Computed values

With r²SCAN+rVV10, we obtain for cubic Ag3TaS4 (space group P-43m) a nearest neighbours (Ta–S) of 2.33 Å and a nearest neighbours (Ag–S) of 2.53 Å. Calculations on orthorhombic potassium tetrathiophosphate (space group Pnma) with r²SCAN+rVV10 yield a nearest neighbours (P–S) of 2.05 Å and a nearest neighbours (K–S) of 3.10 Å. With DFT (r2SCAN), we obtain for trigonal RbPtAtO6 (space group P312) a nearest neighbours (Pt–O) of 1.99 Å, a nearest neighbours (At–O) of 2.06 Å and a nearest neighbours (Rb–O) of 2.87 Å. With r²SCAN+U, we obtain for rhombohedral Na2CoGaO4 (space group R-3m) a nearest neighbours (Co–O) of 1.95 Å, a nearest neighbours (Ga–O) of 2.00 Å and a nearest neighbours (Na–O) of 2.32 Å. Calculations on tetragonal Pd4Pt4Zn (space group I4/mmm) with DFT (r2SCAN) yield a nearest neighbours (Pt–Pt) of 2.70 Å and a nearest neighbours (Pd–Zn) of 2.71 Å. Calculations on monoclinic Y6BiAs3P2 (space group C2/m) with r²SCAN+rVV10 yield a nearest neighbours (Y–As) of 2.83 Å, a nearest neighbours (Y–P) of 2.84 Å and a nearest neighbours (Y–Bi) of 3.02 Å. With DFT (r2SCAN), we obtain for monoclinic Ba3Sr5Cu6Co2O24 (space group Cm) a nearest neighbours (Co–O) of 1.74 Å, a nearest neighbours (Cu–O) of 1.82 Å, a nearest neighbours (Sr–O) of 2.59 Å and a nearest neighbours (Ba–O) of 2.70 Å. Calculations on monoclinic CrO(AsO4) (space group P21/c) with r²SCAN+U+rVV10 yield a nearest neighbours (Cr–O) of 1.54 Å and a nearest neighbours (As–O) of 1.68 Å. With DFT (r2SCAN), we obtain for K3OsH7 (space group Fmm2) a nearest neighbours (Os–H) of 1.66 Å and a nearest neighbours (K–H) of 2.55 Å. Calculations on Ca2LaCu2GaO7 (space group Ima2) with DFT (r2SCAN) yield a nearest neighbours (Ga–O) of 1.81 Å, a nearest neighbours (Cu–O) of 1.93 Å, a nearest neighbours (Ca–O) of 2.29 Å and a nearest neighbours (La–O) of 2.46 Å. With r²SCAN+rVV10, we obtain for monoclinic InGaBi (space group P21/m) a nearest neighbours (In–Ga) of 2.83 Å and a nearest neighbours (Ga–Bi) of 2.89 Å. Calculations on monoclinic Cs3NpF7 (space group Cm) with DFT (r2SCAN) yield a nearest neighbours (Np–F) of 2.21 Å and a nearest neighbours (Cs–F) of 2.90 Å. With DFT (r2SCAN), we obtain for tetragonal Ag6Si (space group P4/mmm) a nearest neighbours (Ag–Si) of 2.58 Å and a nearest neighbours (Ag–Ag) of 2.89 Å. With DFT (r2SCAN), we obtain for orthorhombic Au2ZnIn2 (space group Pmmn) a nearest neighbours (Au–Zn) of 2.74 Å and a nearest neighbours (Au–In) of 2.76 Å. Calculations on orthorhombic IrSI (space group Pmmn) with r²SCAN+rVV10 yield a nearest neighbours (Ir–S) of 2.36 Å and a nearest neighbours (Ir–I) of 2.69 Å. Calculations on rhombohedral BaY(BO3)2 (space group R-3) with DFT (r2SCAN) yield a nearest neighbours (B–O) of 1.37 Å, a nearest neighbours (Y–O) of 2.25 Å and a nearest neighbours (Ba–O) of 2.78 Å.